Crystal, Symmetry, System, Functional, Result
paramontroseite vanadium dioxide, -, "ε_[001] = +1%, uniaxial", DFT (LDA), density of states within about 0.4 eV of the Fermi level 0.608 states/eV per atom; spin polarisation near the Fermi level 65.23 %; largest spin moment on one atom 0.980 μB
CaTlInPbBr6, R3, -, PET-OMat-S (machine-learned potential), formation energy -1.3 eV/atom